Simulation summary

r2SCANh gives orthorhombic In₆Ba₄O₁₃ (Iba2) a net moment of 0.00 μB/atom. r²SCAN gives Ba2CaWO6 (I4/m) a net moment of 0.00 μB/atom. r2SCANh predicts that trigonal AlSiCN (P3m1) has a net moment of 0.00 μB/atom. r²SCAN gives trigonal Ga₃Ca₃SbSi₂O₁₄ (P321) a net moment of 0.00 μB/atom. HSEsol gives monoclinic Zn₈Ge₈Sb₁₅S (C2) a net moment of 0.00 μB/atom. r2SCAN+rVV10 gives tetragonal lithium scandate (I4₁/amd) a net moment of 0.00 μB/atom. r²SCAN gives tetragonal Ir₅Ge₇ (I4mm) a net moment of 0.00 μB/atom. HSE06 predicts that tetragonal MgAg₂SiO₄ (I4̄) has a net moment of 0.00 μB/atom.